crystal; space group; case; method; conduction band minimum below the vacuum level [eV]
CaZn3F8; Cm; (010) surface, ending in CaZn3F8 over CaZn3F8, from the bulk band edges; DFT-r2SCAN; 2.92